First-principles data

When O loss from adsorbed HCHO to give CH2* and O* on Mo(110) after preadsorption of 2.3 C5H5 per nm² (in-plane cell area 1.75 nm²) is calculated with harmonic transition-state theory on optB88-vdW//rev-vdW-DF2 (remark: the same calculation in rev-vdW-DF2 missed its lab check on clean surfaces' barriers; any barrier to entering the layer is left out), the log10 of the reaction probability per collision from the gas (300 °C, if the layer doesn't block it) is 0.0. When the product complex of the gas-phase protolysis RuCp2 + CH3C(O)OH → Ru(CH3C(O)O)Cp + CpH (singlet state) is calculated with PBE0-D3(BJ)//ωB97X-D3(BJ) (remark: not checked against measurements), the enthalpy at 298 K relative to the separated reactants is 96.2 kJ/mol. When an In atom (bonded to 5 O; 2.81 Å from the defect) at interstitial H (charge -1; as H on metal; nearest metals In at 1.8 Å, Zn at 1.9 Å, In at 2.8 Å, Zn at 2.9 Å and In at 2.9 Å) in amorphous ternary oxide containing indium and zinc in a mole ratio of 5 to 1 is calculated with LAK on r²SCAN geometries (remark: such values missed their lab check, which had only other elements; a learned potential made the glass; usually not the lowest form at this charge), the quadrupole coupling C_Q of ¹¹⁵In is 102 MHz. We ran r²SCAN-D4/SMD//B3LYP-D4 on the aqueous reaction with reactants HCl and Ge(OH)(OGeOH) and products GeCl(OH) and Ge(OH)2 (purely implicit solvation in pure water, undissociated molecules at 1 M) (remark: checked against only a few measurements) and found that its Gibbs energy of reaction at 25 °C is -45.7 kJ/mol. We ran HSE06 ΔSCF on r²SCAN+rVV10 geometries on a surface Ge atom (bonded to 3 Ge, and to Mo of the adsorbate; 1.8 Å below the adsorbate-free surface's top heavy atom) beside the adsorbed product of the step MoO2Cl* → MoO2* + Cl* (earlier: MoO2Cl2 dissociates at its bond to Cl) on Ge(100)-p(2×2) (clean, buckled dimers) (0.78 nm⁻² coverage) (remark: its lab check passed, but had no case like this; a 3p hole stands in for the 3d one; the product may have lower forms) and found that its core-level Ge 3d5/2 binding energy (from the vacuum level of the adsorbate-free surface, calibrated to one measured line) is 33.55 eV and its core-level Ge 3d5/2 binding-energy shift (relative to the substrate's own line) is -0.27 eV. We ran HSE06 hybrid DFT on V_Si near the SiO2/4H-SiC(11-20) interface (at a depth of 6.8 Å in the 4H-SiC from interface 1, site bound to 4 C) (remark: one site in one model; shallow levels aren't counted; the defect moves or rebonds away from this site) and found that its stable charge with the Fermi level at the VBM of 4H-SiC is 2 e and its stable charge with the Fermi level at the CBM of 4H-SiC is -3 e. We ran r²SCAN on HSE06 geometries on carbon on the aluminum site neighboring zinc on the aluminum site in α-Al2O3 (charge -1, spin 1/2, about C1 symmetry, nucleus: O with 1 C at 1.40 Å and 3 Al at 1.97 to 2.12 Å, 1.4 Å from the atom with the most spin) (remark: in a test radical the isotropic part was over 25% off the all-electron value) and found that its isotropic ¹⁷O hyperfine coupling a is -23.6 MHz and its axial ¹⁷O hyperfine coupling b (A∥ = a + 2b) is -12.5 MHz. We ran r²SCAN+rVV10 on an unsupported (101) slab of rutile GeO2 (space group P42/mnm) containing 6 cation layers (2×1 surface unit cell, area 46 Å², HF adsorbed on both sides, 2 on each) (remark: not checked against measurements) and found that its surface stress along the cell's 8.81 Å edge (positive if tensile) is 1.53 N/m, its surface stress perpendicular to the cell's 8.81 Å edge (positive if tensile) is 2.19 N/m and its magnitude of the shear surface stress along the cell's 8.81 Å edge is 0.00 N/m. We ran PBEsol ΔSCF on HSE06 geometries on an O atom (bonded to 3 Hf at 2.01 to 2.25 Å; 0.4 Å from the defect's centre; 5.1 Å into the amorphous HfO2 from the interface) at an O vacancy (charge +2; 5.3 Å into the amorphous HfO2 from the interface) in a stack of HfO2 on (001) silicon (remark: atoms' shifts narrowly missed their lab check; one small model of the interface; includes a wider rearrangement of the stack; atoms move off their sites; the defect has rebonded away from its first site) and found that its final-state (screening) part of the O 1s shift (relative to the same atom without the defect) is -0.02 eV. When Ru on Ti's site in tetragonal SrTiO3 (space group I4/mcm) (charge +1, spin 3/2, about C1 symmetry, nucleus: O with 1 Ru at 1.91 Å, 1 Ti at 2.06 Å and 2 Sr at 2.68 Å, 1.91 Å from the atom with the most spin) is calculated with HSE06 hybrid DFT (remark: some of the distortion may be the host's own), the net p spin on the atom (in its PAW sphere) is 0.120 electrons. When the Langmuir–Hinshelwood step RuCl2(CO)3* + H* → RuCl(CO)3* + HCl* on H-precovered (13.0 H per nm²), Al-terminated RuAl(100) (in-plane cell area 1.07 nm²) is calculated with r²SCAN+rVV10//rev-vdW-DF2 (remark: the same calculation in rev-vdW-DF2 missed its lab check on clean surfaces' barriers; the layer rearranges into a higher form than its reference, and a lower one may exist; it may split as it lands; only an estimate, as no saddle converged), the activation barrier from the separately adsorbed reactants is 2.64 eV. When a lone O2 molecule on free-standing graphene with an N_4-divacancy complex, i.e. 4 rim atoms replaced by N is calculated with r²SCAN+rVV10 (remark: r2SCAN+rVV10 missed its lab check on the few such cases measured; the gas bonds to the opening on its way, and may stay there; the molecule splits and forms again on the way; the molecule can also react with the sheet), the energy relative to the free gas (at the transition state for passing through) is 2.54 eV and the barrier to pass through the sheet from its physisorption well is 2.70 eV. When cadmium-doped GaSb (F-43m) with a dopant concentration of 5.5×10²⁰ atoms/cm³ (3.12% of the gallium replaced) (ordered doping with neutral centers, lattice parameters constrained to undoped r2SCAN+rVV10 values, excluding spin-orbit coupling) is calculated with TASK on r²SCAN geometries (remark: not checked against measurements), the band velocity relative to the undoped band's (corrected for the array's band folding, at the Fermi surface) is 0.98, the spectral weight kept by the unfolded band (at the Fermi surface) is 91 %, the share of the band on Cd (at the Fermi surface) is 2.3 % and the share of the band on the replaced atom before doping (at the Fermi surface) is 0.7 %. We ran ωB97M-V/SMD//B3LYP-D4 on the second intermediate in the aqueous cleavage of the Ga-P bond of Ga(OH)2(H2O)-PH2 (a cluster model of GaP) by H3PO4 (1 further explicit water, etchant at 1 mol/L, a path on which the metal first binds the new group; at this point: with the bond whole and a new group other than water on the metal) and found that its Ga-P Wiberg bond order (bond to the leaving group) is 0.66, its intrinsic atomic orbital charge on the central Ga is 1.23 e and its intrinsic atomic orbital charge on the leaving P is 0.31 e. We ran r2SCAN meta-GGA on an O atom (bonded to 4 In; 3.74 Å from the defect) at interstitial H (charge +1; as a hydroxyl; nearest metals In at 2.6 Å, In at 2.6 Å, In at 2.6 Å, In at 2.7 Å and In at 2.8 Å) in amorphous In2O3 (remark: not checked against measurements; a learned potential made the glass; without the cell's charged background, about 0.2 eV higher per unit of positive charge; with the core hole its sign may differ) and found that its initial-state O 1s binding-energy shift (relative to its element's mean in the defect-free film) is 0.28 eV and its initial-state O 1s binding-energy shift (relative to the same atom without the defect) is 0.10 eV. When the aqueous cleavage of the Si-N bond of Si(SiH3)3-NHSiH3 (a cluster model of silicon-rich nitride) by F⁻ (3 additional explicit H₂O, etchant at 1 mol L⁻¹, associative reaction path) is calculated with ωB97M-V/SMD//B3LYP-D4 (remark: this method missed its lab check), the Gibbs energy of the reactant complex relative to the separated reactants (25 °C) is 34.4 kJ/mol, the Gibbs energy of the first transition state relative to the separated reactants (Si-F forms, 25 °C) is 54.4 kJ/mol, the Gibbs energy of the first intermediate relative to the separated reactants (adduct, 25 °C) is 38.7 kJ/mol, the Gibbs energy of the second transition state relative to the separated reactants (H transfer, 25 °C) is 72.7 kJ/mol and the Gibbs energy of the second intermediate relative to the separated reactants (adduct, 25 °C) is 69.6 kJ/mol. When beryllium on the silicon site neighboring vanadium on the silicon site in 4H-SiC (4H polytype, charge -2, spin 1/2, on the hexagonal site of Si and the quasi-cubic site of Si, about Cs symmetry, nucleus: Si with 4 C at 1.87 to 1.91 Å, 3.21 Å from the atom with the most spin, mean of 2 alike) is calculated with PBEsol on HSE06 geometries, the net spin on the atom (in its Voronoi cell) is 0.013 electrons. We ran r²SCAN+rVV10 on the reaction H2 → H* + H* (dissociative adsorption) on bare GaAs(110) (1.35 nm² cell) and found that its Bader charge of the reacting Ga atom at the transition state is 0.80 e and its Bader charge of the reacting As atom at the transition state is -0.55 e. We ran RPBE + transition-state theory with a kT/h prefactor on a Si₂Ge-back-bonded Ge dangling bond near the interface of SiO2 with strain-free Si0.75Ge0.25(001) (0.9 Å into the Si0.75Ge0.25 from interface 1, total charge 0, reaction: Ge• + HF → Ge-F + H) (remark: one path at one site in one model; the released atom ends up bonded, not free; the products have a lower arrangement; not checked against measurements) and found that its log10 of the zero-point-corrected reverse rate per second (at 125 °C) is 4.9 and its log10 of the zero-point-corrected reverse rate per second (at 400 °C) is 8.4. We ran LC-ωPBE-D3(BJ)/SMD//B3LYP-D4 on the aqueous oxidation of the Si-As bond of SiH2(OH)-AsH2 (a cluster model of arsenic-doped silicon) by H2O2 with HF (stepwise oxidation mechanism, with 3 additional explicit waters, etchant as a preformed complex at 1 M) (remark: this method missed its lab check; no saddle was found, so a constrained structure stands in for it; in ωB97M-V/SMD it lies below a neighboring minimum, so is no barrier from that side) and found that its Gibbs energy of the first transition state relative to the separated reactants (Si-O forms and H transfer, 25 °C) is 84.9 kJ/mol. When HfO2 (space group Pca21) (polar orthorhombic structure, axes b < c < a, in shear on (110) along [001], other stresses relaxed) is calculated with r2SCAN meta-GGA, the true shear stress (at 9.2% shear strain) is 7.06 GPa. We ran HSE06 hybrid DFT on oxygen vacancy (V_O) in the vicinity of the Si4O5N2/Si(001) interface (distance to interface 1 = 4.7 Å, in a-Si4O5N2, Si coordination number 2) (remark: one site in one model; one charge is only metastable; the defect moves or rebonds away from this site; its rebonding leaves an atom further out short of a bond; not converged with the cell's size; this method missed its lab check) and found that its transition level above valence band of Si (+2/+1) is -0.35 eV, its transition level below conduction band of Si (+2/+1) is 1.48 eV, its transition level above valence band of amorphous Si4O5N2 (+2/+1) is 2.00 eV and its transition level below conduction band of amorphous Si4O5N2 (+2/+1) is 4.01 eV. When an ordered monolayer of the phosphonic acid C11H26NO3P (R-PO(OH)2 → RPO3H* + H*, R = 11-aminoundecyl, H* on a surface anion) on clean anatase TiO2(101) surface (2.58 molecules/nm², 1 per cell) is calculated with r²SCAN+rVV10 on rev-vdW-DF2 geometries (remark: this kind of calculation missed its lab check; such changes were mostly too negative), the change in work function on coating (the step in the vacuum level, with no band bending) is -1.64 eV. When an individual nickel adatom on the surface of monolayer 1T-SnS2 is calculated with rev-vdW-DF2 (remark: the same calculation in r2SCAN+rVV10 missed its lab check on barriers), the hopping diffusion barrier in the easiest direction is 1.428 eV.